Computed values

Ge2H6 adsorbed on Si(100)-(2×1), with one Cl on each dimer atom (1.18 nm² cell) was studied in r2SCAN+rVV10 (remark: not checked against measurements), where its molecular adsorption energy (negative if bound) equals -0.24 eV.
An In-for-Si substitution (In_{Si}) in hafnon (HfSiO4) was studied in DD-RSH-CAM (remark: this charge state isn't settled), where its distance from the In atom to its nearest neighbour, O (charge +3) equals 1.94 Å, its displacement of the In atom from the lattice site (charge +3) equals 1.68 Å, its distance from the In atom to its nearest neighbour, O (charge +2) equals 1.91 Å, its displacement of the In atom from the lattice site (charge +2) equals 1.43 Å, its distance from the In atom to its nearest neighbour, O (charge -1) equals 1.94 Å and its displacement of the In atom from the lattice site (charge -1) equals 0.00 Å.
the aqueous cleavage of the Ga-O bond of Ga(OH)2(H2O)-OSn(OH)3 (a cluster model of an oxide of In, Ga, Zn or Sn, such as IGZO or ITO) by HF with H3O⁺ (3 further explicit waters, etchant at 1 mol/L, its parts already together, a path on which the metal first binds the new group) was studied in B3LYP-D4/C-PCM (remark: this method missed its lab check; the metal has fewer neighbors than in many solids, so may react far more easily than its film; the metal may hold too few waters; ωB97M-V's barriers on metals are below measured ones; forms with a further bridge, which can be much lower, were left out), where its Gibbs energy rise at 25 °C (between the two points that set ωB97M-V's barrier) equals 26.6 kJ/mol.
A surface F atom (bonded to Al; 0.3 Å above the adsorbate-free surface's top heavy atom) beside intact adsorbed EtSH on amorphous Al2O3 with 7.2 F per nm² (coverage 0.90 per nm²) was studied in PBEsol ΔSCF on r2SCAN+rVV10 geometries (remark: its lab check passed, but had no case like this; one small patch, and a learned potential made the glass; the surface is metastable, as it has a lower form; a bond of the surface opens), where its core-level F 1s binding energy (from the vacuum level of the adsorbate-free surface, calibrated to one measured line) equals 691.28 eV.
Within RPBE-D3//r2SCAN+rVV10, HfCl4 adsorbed on hydroxylated MgO(111), with 13.1 bridging OH per nm² (molecular adsorbate, areal density 1.09 nm⁻²) (remark: not checked against measurements) is found to have an adsorption energy (negative if bound) of -2.28 eV.
Within DD-RSH-CAM, a Si-for-Be substitution (Si_{Be}) in wurtzite BeO (P63mc) (remark: not converged with the cell's size; the host's gap may be too wide) is found to have a transition level above valence band (-2/-4) of 9.81 eV and a transition level below conduction band (-2/-4) of 1.87 eV.
Within PBEsol + dilute-defect thermodynamics, a missing Si atom (v_{Si}) in W5Si3 (I4/mcm) (Si 4a site) (remark: not checked against measurements) is found to have an effective formation energy at low temperature (stoichiometric crystal) of 0.93 eV.
Within ωB97M-V/SMD//B3LYP-D4 with 12 explicit outer waters, [Si(C4H4O5)(OH)3]⁻(aq) (trigonal bipyramidal, singlet, ligand bound by 1 alcohol O and 1 carboxyl O, protonated at carboxyl O; ligand, in any protonation state: L-malate) is found to have a total intrinsic atomic orbital charge on the outer waters of -0.20 e.
Within a collision-limit estimate on ωB97M-V//PBE0-D3(BJ), the gas-phase reaction PH2F → PH2 + F (remark: not checked against measurements) is found to have a log10 of an upper bound on the high-pressure rate constant in s⁻¹ (200 °C) of -34.9, a log10 of an upper bound on the high-pressure rate constant in s⁻¹ (300 °C) of -25.8 and a log10 of an upper bound on the high-pressure rate constant in s⁻¹ (400 °C) of -19.5.
Within r2SCAN, an O atom (bonded to 1 In, 2 Ga and 1 Zn; to 1 In and 2 Ga without the defect; 2.78 Å from the defect) at an O vacancy (charge 0; the missing O was bonded to 2 In, 1 Ga and 1 Zn; nearest metals Ga at 1.6 Å, In at 1.7 Å, Zn at 2.1 Å, In at 2.5 Å and In at 3.5 Å) in non-crystalline In–Ga–Zn oxide with [In]:[Ga]:[Zn] = 2:3:1 (remark: not checked against measurements; a learned potential made the glass; with the core hole its sign may differ) is found to have an initial-state O 1s binding-energy shift (relative to its element's mean in the defect-free film) of 0.05 eV and an initial-state O 1s binding-energy shift (relative to the same atom without the defect) of 0.09 eV.
the reaction CH2OH* → CHOH* + H* on Si-terminated IrSi(011) (axes b < a < c) was studied in rev-vdW-DF2 (remark: this method missed its lab check), where its activation barrier from the adsorbed reactant equals 0.59 eV.
A surface Si atom (bonded to 3 N, and to Cl of the adsorbate; 0.3 Å below the adsorbate-free surface's top heavy atom; one of 2 alike) beside intact adsorbed SiCl4 on bare (0001) face of beta-Si3N4 (adsorbed at a surface density of 0.67 × 10¹⁴ per cm²) was studied in PBEsol ΔSCF on r2SCAN+rVV10 geometries (remark: its lab check passed, but had no case like this; the surface is metastable, as it has a lower form; at best metastable, as a reacted form is lower), where its core-level Si 2p3/2 binding energy (from the vacuum level of the adsorbate-free surface, calibrated to one measured line) equals 106.98 eV and its core-level Si 2p3/2 binding-energy shift (relative to the substrate's own line) equals 0.25 eV.
the gas-phase protolysis WF6 + HN(CH3)2 → W(N(CH3)2)F5 + HF was studied in transition-state theory with Eckart tunneling on PW6B95-D3(BJ)//ωB97X-D3(BJ) (remark: the same calculation in ωB97M-V missed its lab check on rates), where its log10 of the rate constant in cm³ molecule⁻¹ s⁻¹ (100 °C, high-pressure limit) equals -26.4, its log10 of the rate constant in cm³ molecule⁻¹ s⁻¹ (200 °C, high-pressure limit) equals -23.9, its log10 of the rate constant in cm³ molecule⁻¹ s⁻¹ (300 °C, high-pressure limit) equals -22.2 and its log10 of the rate constant in cm³ molecule⁻¹ s⁻¹ (400 °C, high-pressure limit) equals -21.0.
Within harmonic transition-state theory on r2SCAN+rVV10//rev-vdW-DF2, the reaction SiH3Cl* → SiH3* + Cl* on Co/Si-terminated CoSi2(110) (remark: the same calculation in rev-vdW-DF2 missed its lab check on barriers; it probably has a faster way to split) is found to have a log10 of the forward rate constant in s⁻¹ (200 °C) of 8.3, a log10 of the forward rate constant in s⁻¹ (300 °C) of 9.1, a log10 of the forward rate constant in s⁻¹ (400 °C) of 9.6, a log10 of the backward rate constant in s⁻¹ (300 °C, per site at unit coverages) of 0.0 and a log10 of the reaction probability per collision from the gas (300 °C) of -2.2.
The reaction Si-N + NH3 → Si-NH2 + H-N of one molecule with one Si-N bond in hydrogenated silicon-rich silicon nitride (SRN, a-SiN:H, H atomic fraction 13%) represented by Si52N56H16 (at one 1.75 Å bond picked for a low transition state, with the attacked Si bonded to 3 N and 1 Si, and the leaving N to 1 H and 2 Si at angles of 109° and 123° to the bond) was studied in r2SCAN+rVV10 (remark: this method missed its lab check on reaction energies; the glass is a bond-switching model; the attacked bond doesn't fully break), where its free energy of reaction (each gas at 1 bar, 25 °C) equals 0.13 eV, its free energy of reaction (each gas at 1 bar, 400 °C) equals 0.74 eV and its free energy of reaction (each gas at 1 bar, 900 °C) equals 1.51 eV.
Within r2SCAN+rVV10, wurtzite-type AlN with lanthanum substituted on 33.3% of the cation sites ((0001) film, equibiaxial strain 0%, one SQS realization, cell contents Al32La16N48) (remark: this method missed its lab check) is found to have an optical permittivity perpendicular to c of 6.03 and an optical permittivity along c of 6.00.